Q: What does DD-PBE0 give for NaBaBiWO6 (space group F-43m)?
A: The calculated lowest direct band-gap energy E$_{dir}$ is 2.954 eV.

Q: What does PET-MAD-S 1.6 (machine-learned potential) give for WIn$_{2}$SbO$_{8}$ (space group #65) (remark: without LO-TO splitting)?
A: The highest-frequency Γ mode without LO–TO splitting is 791 1/cm.